Calculated properties

compound & symmetry & system & functional & remark & result & measured \\
\hline
C3H6NSb & C2/c & at 4 GPa & DD-RSH-CAM & - & calculated smallest direct gap 5.063 eV & - \\
Rb$_2$TeBr$_2$Cl$_2$I$_2$ & C2/m & -4.5% [010] uniaxial strain, lateral dimensions fixed & MN12-SX & - & calculated smallest direct gap 2.622 eV; hole mass (harmonic mean over directions) 1.165 m_e & - \\
ordered In$_{0.6}$Al$_{0.4}$P$_{0.6}$Sb$_{0.4}$ & Imm2 & - & HSE & - & calculated smallest direct gap 1.158 eV & - \\
Ba$_4$CdO$_5$ & I4/m & - & GGA-PBEsol & - & calculated smallest direct gap 2.113 eV & - \\
KIn3P2Te2 & P-4m2 & - & WC & doubtful: the gap is so narrow that the bands may be crossed or inverted & calculated smallest direct gap 0.283 eV & - \\
PbGe$_2$SeTe$_2$ & I4/mmm & - & HISS & - & calculated smallest direct gap 0.961 eV & - \\
C$_8$H$_6$Te$_2$ & P2$_1$/c & - & evGW@r2SCAN & - & calculated smallest direct gap 4.046 eV & - \\
C$_9$H$_3$Cl$_2$NO$_2$S & C2/c & at 3 gigapascals & DD-r2SCANH & - & calculated smallest direct gap 4.790 eV & - \\
ordered In$_{0.75}$Ga$_{0.25}$N & R$\bar{3}$m & at 2.5 gigapascals & optB88-vdW & - & calculated smallest direct gap 0.552 eV & - \\
Ca$_2$Pd$_2$TeSeO$_{12}$ & C2 & - & HSE03 & - & calculated smallest direct gap 3.365 eV; hole mass (harmonic mean over directions) 3.465 m_e & - \\
C$_2$HCl$_5$ & Pnma & +2.4% [001] uniaxial strain, lateral dimensions fixed & SCAN0 & - & calculated smallest direct gap 7.226 eV & - \\
BaZn2As2 & P-3m1 & -1% biaxial strain in the (0001) plane & TPSSh & - & calculated smallest direct gap 1.014 eV; median energy of the optical transitions 3.984 eV & - \\
ordered Cs$_{1.5}$Na$_{1.5}$As & P3m1 & - & HSE & - & calculated smallest direct gap 0.238 eV & - \\
Cs3Na3Bi2 & P3m1 & - & r2SCAN-L & doubtful: the gap is so narrow that the bands may be crossed or inverted & calculated smallest direct gap 0.016 eV & - \\
SbO$_2$IF$_8$ & P2$_1$/c & at 4 gigapascals & r2SCAN+D3(BJ) & - & calculated smallest direct gap 3.401 eV & - \\
CuAu-ordered In$_{0.5}$Ga$_{0.5}$P & - & (001) plane strained biaxially by -1.2% & PBE0@PBE & - & calculated smallest direct gap 2.490 eV & unstrained In0.5Ga0.5P (alloy, F-43m): band gap = 1.9 eV (298 K, direct, disordered, lattice-matched to GaAs, spectroscopic ellipsometry) \\